First-principles data

Sr2ZrRuO6 (P4/mmm) was studied in PBE, where its D(E$_{F}$) equals 0.264 states/eV per atom, its degree of spin polarisation around E$_{F}$ equals -80.78 %, its polycrystalline shear modulus in the Voigt-Reuss-Hill approximation equals 83.36 GPa, its aggregate Young's modulus Y (VRH) equals 212.7 GPa, its single-crystal elastic constant C11 equals 309.3 GPa and its single-crystal elastic constant C12 equals 75.52 GPa.
Within PBEsol, a sheet of MoReS4 (-0.8% biaxial strain in its plane) (remark: doubtful: the average over energy may be far from the value at the Fermi level itself, and can even change the other way) is found to have a density of states within about 0.2 eV of the Fermi energy of 0.514 states/eV per atom.
Within HSE06@PBE, As2Se3 (C2/m) (+2% biaxial strain in the (100) plane) is found to have a calculated smallest direct gap of 1.046 eV. When unstrained As2Se3 (phase not stated) is measured, the smallest direct gap is 2.2 eV (single crystal, optical absorption and photoconduction).
ordered Ta$_{0.5}$Nb$_{0.5}$S$_{4}$ (#89) was studied in PBEsol, where its lowest zone-center optical phonon frequency (negative if imaginary) equals 147.0 cm⁻¹.
Pb2HfSnO6 (P4/mmm) (at 5 GPa) was studied in SevenNet-l3i5 (machine-learned potential), where its volume per atom equals 13.8 A^3/atom.
HfSe$_{8}$TaZr$_{2}$ (#10) was studied in PBE+D3(BJ), where its density of states within about 0.4 eV of the Fermi energy equals 0.283 states/eV per atom.
Within PBEsol+D3(BJ), Ba$_{2}$CsI$_{2}$P (#187) is found to have an electron band mass of 0.40 m_e.
Within rigid-ion Morse (force field), Ge3SiO8 (C2/m) (-1.6% uniaxial strain along [001]) is found to have an energy relative to the unstrained structure of 2.573 meV per atom and a σ (uniaxial, tension positive) of -5.651 GPa.
Within AM05+U, O$_{6}$Sr$_{2}$TiZr (#38) (input structure: Amm2 (No. 38)) is found to have a volume per atom of 13.3 A^3/atom.
Within rev-vdW-DF2, CSiSnTi (#160) is found to have a density ρ of 5.162 g cm⁻³, a mean distance to the closest neighbouring atom of 2.224 angstrom, a cell parameter a of 3.165 angstrom, a cell length c of 45.99 angstrom and an average distance from the Ti site to the atoms in its nearest-neighbour shell of 2.682 angstrom.
Within WC, Pb3SSeTe (P3m1) is found to have a calculated bandgap of 0.33 eV.
Within vdW-DF-cx, Ta3Au (Pm-3n) (on the lattice of V3Au) is found to have a density of states within about 0.2 eV of the Fermi energy of 0.943 states/eV per atom.
ordered Hf$_{0.25}$Ti$_{0.75}$O$_{2}$ (#21) (-3% isotropic strain within the (001) plane) was studied in GW (G₀W₀@PBEsol), where its calculated bandgap equals 3.76 eV.
AlAs (R-3m) (on the lattice of AlSb) was studied in PBE, where its density of states within about 0.2 eV of the Fermi energy equals 0.591 states/eV per atom, its mean Fermi velocity ⟨v$_{F}$⟩ equals 10.09 10⁵ m/s, its single-crystal elastic constant C11 equals 2.65 GPa, its single-crystal elastic constant C12 equals 24.38 GPa, its single-crystal elastic constant C13 equals 23.83 GPa and its single-crystal elastic constant C33 equals 7.64 GPa.
Mg$_{2}$O$_{6}$SiTi (#146) was studied in MACE-MPA-0 (machine-learned potential), where its volume per atom equals 9.8 A^3/atom.
Within r2SCAN, SnCdO2 (P4mm) (on the lattice of SnMgO2) (remark: doubtful) is found to have a hole eff. mass (directional harmonic avg.) of 1.098 m_e.